1. amorphous InGaZnO4, O atom (bonded to 2 Ga and 1 Zn; 3.23 Å from the defect) at an O vacancy (charge 0; the missing O was bonded to 2 In, 1 Ga and 1 Zn; nearest metals In at 1.9 Å, Zn at 2.0 Å, Ga at 2.0 Å, In at 2.1 Å and Zn at 3.3 Å): LAK on r²SCAN geometries (remark: such values missed their lab check; a learned potential made the glass) ¹⁷O quadrupolar coupling constant C_Q 4.11 MHz
2. (101)-oriented α-cristobalite SiO2 with 4.9 single surface silanol groups per square nanometer, etch step (*CH2)2(*O)SiF + HF(g) → (*CH2)2SiF2 + *OH (HF breaking the Si-O back bond; CH2 in place of two of the site's O neighbours), A_cell = 1.63 nm²: transition-state theory on HSE06-D3(BJ)//r²SCAN+rVV10 (remark: r2SCAN+rVV10 missed its lab check on barriers) log10 of the reaction rate per free site in s⁻¹ from the gas phase at 1 Torr and 25 °C -18.8, log10 of the reaction rate per free site in s⁻¹ from the gas phase at 1 Torr and 250 °C -9.7, log10 of the reaction rate per free site in s⁻¹ from the gas phase at 1 Torr and 600 °C -4.9, log₁₀ of the surface reaction rate constant k (s⁻¹) from the adsorbed state at 25 °C -18.7, log₁₀ of the surface reaction rate constant k (s⁻¹) from the adsorbed state at 250 °C -5.4, log₁₀ of the surface reaction rate constant k (s⁻¹) from the adsorbed state at 600 °C 1.6
3. bare Si0.5Ge0.5(100) in the p(2×2) buckled-dimer reconstruction, BCl3 adsorbed, in-plane cell area 1.22 nm²: transition-state theory on rev-vdW-DF2//r²SCAN+rVV10 (remark: not checked against measurements; one random arrangement of the alloy) kB T² d ln k_des/dT for molecular desorption at 250 °C 0.28 eV, log10 of the rate constant for non-dissociative desorption in s⁻¹ at 150 °C 12.0, log10 of the rate constant for non-dissociative desorption in s⁻¹ at 250 °C 12.7, log10 of the rate constant for non-dissociative desorption in s⁻¹ at 350 °C 13.1
4. clean Mo(110), reaction TaCl5 → TaCl4* + Cl* at a full inhibitor layer of (dimethylamino)trimethylsilane (bound by SiMe3(NMe2) → SiC5H14N* + ½ H2; 2.0 per nm²), less one molecule per cell,, in-plane cell area 1.54 nm²: r²SCAN+rVV10 reacting Ta-Cl distance at the transition state 2.74 Å, reacting Cl-Mo distance at the transition state 2.56 Å
5. gaseous HfCl(NMe2), name: chloro(dimethylamido)hafnium: PBE0-D3(BJ)//ωB97X-D3(BJ) (remark: not checked against measurements) vertical detachment energy of the anion 0.81 eV
6. CHC adsorbed on Ru(0001) precovered with 9.8 O per nm², 1.02 nm² cell: rev-vdW-DF2 q_Bader(ads) -0.50 e, Δφ on adsorption -0.37 eV, highest harmonic vibrational frequency of the adsorbate 3129 cm-1
7. one Y atom on free-standing monolayer h-BN with a divacancy: RPBE on r²SCAN+rVV10 geometries (remark: not checked against measurements; leaving the opening costs more) ΔE‡ for passage through the sheet, relative to the landing site 2.19 eV
8. gas-phase dissociative ionization e⁻ + In(C5Me5) → In + C5Me5⁺ + 2 e⁻: ωB97M-V//ωB97X-D3(BJ) (remark: not checked against measurements) thermochemical threshold at 0 K 9.67 eV
9. the gas-phase reaction [SnBr2]2 → 2 SnBr2: a collision-limit estimate on PBE0-D3(BJ) (remark: not checked against measurements) upper-limit estimate of log10(k∞ / s⁻¹) at T = 200 °C 6.6, upper-limit estimate of log10(k∞ / s⁻¹) at T = 300 °C 8.7, upper-limit estimate of log10(k∞ / s⁻¹) at T = 400 °C 10.3
10. cobalt (P6_3/mmc), phosphorus atoms randomly occupying cobalt lattice sites, concentration of 3.1 per 100 lattice sites, magnetic moments initialized parallel, no lattice vibrations, isotropic average: PBEsol + Kubo-Greenwood (remark: not checked against measurements) spin-resolved residual resistivity for spin aligned with the starting magnetization 40 μΩ cm, spin-resolved residual resistivity for spin opposite to the starting magnetization 73 μΩ cm
11. tantalum (Im-3m), H atoms randomly occupying interstitial sites, c = 6.0/100 per lattice site: PBEsol typical dNN(H–H) 3.95 Å, typical dNN(H→Ta) 1.90 Å, typical dNN(Ta–Ta) 2.81 Å
12. hexagonal cadmium selenide, Mo_Cd defect, best-case growth conditions for incorporation, μ_Mo = 0 eV and μ_Cd = -0.32 eV with the elemental standard states as zero: r²SCAN+rVV10 with HSE06 band edges (remark: not checked against measurements) defect formation energy ΔHD,q (q = +2, EF = EV) 0.30 eV, defect formation energy ΔHD,q (q = +1, EF = EV) 1.27 eV, defect formation energy ΔHD,q (q = 0, EF = EV) 2.82 eV, defect formation energy at mid-gap 1.88 eV
13. amorphous Al2O3 film surface with an areal OH density of 7.2/nm², reaction Si(nPr)Cl3 → SiC3H7Cl2* + Cl* (Si(nPr)Cl3 = trichloro(propyl)silane), in-plane cell area 1.11 nm²: r²SCAN+rVV10 (remark: this method missed its lab check on barriers; includes a surface proton's move; one patch of a glass that a learned potential made; the slab has a lower form) Ea from the adsorbed state 0.55 eV
14. Se substituting for N in free-standing single-layer h-BN: HSE06 (remark: the conduction band edge is a weakly bound state; such values missed their lab check) (+1/0) CTL below the CBM 2.57 eV, (0/−1) CTL below the CBM 1.17 eV
15. gas-phase reaction MoEt4 → MoHEt3 + C2H4: PBE0-D3(BJ) magnitude of the imaginary frequency at the transition state 576 cm-1, d(C-H) of the breaking bond in the transition state 1.868 Å, d(Mo-C) of the breaking bond in the transition state 2.352 Å, interatomic distance between molybdenum and hydrogen in the transition state, for the bond that forms 1.679 Å
16. gaseous InHMe2, name: hydridodimethylindium: binary-encounter-Bethe (BEB) theory on Hartree-Fock orbitals with an ωB97M-V threshold (remark: not checked against measurements) Maxwellian-averaged ionization rate coefficient at an electron temperature of 2 eV 3.3e-16 m³/s, Maxwellian-averaged ionization rate coefficient at an electron temperature of 3 eV 2.5e-15 m³/s, Maxwellian-averaged ionization rate coefficient at an electron temperature of 5 eV 1.5e-14 m³/s, Maxwellian-averaged ionization rate coefficient at an electron temperature of 10 eV 7.6e-14 m³/s